Simulation summary

According to GGA-PBEsol, a (001)-cut slab of YAgS$_{2}$ (about 12 Å thick (on the ordered crystal's own axes), with O for the outermost S) has an ionization potential of 3.6 eV.